formula & symmetry & case & functional & strain energy per atom [meV/atom] & average in-plane stress (tensile positive) [GPa] \\
\hline
NaGeSb & P63mc & +1% biaxial strain in the (0001) plane & PET-OMat-S (machine-learned potential) & 1.201 & 0.664 \\